DFT results

Q: What does DFT (r2SCAN) give for YGaAl2N4 in C2/m (on the lattice of InGaAl2N4)?
A: The hole mass (harmonic mean over directions) is 0.544 m_e.

Q: What does r2SCAN+D3(BJ) give for hexachlorobenzene (C₆Cl₆) in P2₁/c (under biaxial strain of +0.5% in the (100) plane)?
A: The hole mass (harmonic mean over directions) is 3.128 m_e, the energy relative to the unstrained cell is 0.036 meV/atom and the mean in-plane stress, positive in tension is 0.067 GPa.

Q: What does rVV10 give for C8H8OSe2 in P-1 (at 0.5 GPa) (remark: doubtful: the cell isn't fully relaxed)?
A: The hole mass (harmonic mean over directions) is 2.184 m_e.

Q: What does DFT (PBEsol) give for RbNbI₅Cl in P1 (remark: doubtful)?
A: The hole mass (harmonic mean over directions) is 0.621 m_e.

Task: estimate the rVV10 result for C20H17ClN2O4 in P1 (at 4.5 GPa) (remark: doubtful).
Answer: hole mass (harmonic mean over directions) 2.322 m_e

Q: What does r2SCAN+D3(BJ) give for RnF₃ in P2₁/c (lattice fixed to that of XeF₃) (remark: doubtful)?
A: The hole mass (harmonic mean over directions) is 4.650 m_e.

Q: What does optB88-vdW give for C₁₀H₈I₂N₂Pt in C2/c (remark: doubtful)?
A: The hole mass (harmonic mean over directions) is 3.099 m_e.

Task: estimate the rVV10 result for C₄H₂₀B₄Cl₂N₂O₆ in P-1 (uniaxially strained by +2.4% along [010]) (remark: doubtful).
Answer: hole mass (harmonic mean over directions) 5.859 m_e

Q: What does DFT-LDA give for orthorhombic strontium stannate in Pnma (+1.8% shear deformation between [001] and [010])?
A: The hole mass (harmonic mean over directions) is 1.899 m_e.

Q: What does MS2 give for InHOSe in P2₁/m (remark: doubtful)?
A: The hole mass (harmonic mean over directions) is 0.470 m_e.

Task: estimate the DFT-LDA result for C₆BrI₂N₃O₆ in C2.
Answer: hole mass (harmonic mean over directions) 1.756 m_e

Task: estimate the rVV10 result for C6H9N3S2 in P21 (at 1.5 GPa) (remark: doubtful).
Answer: hole mass (harmonic mean over directions) 4.260 m_e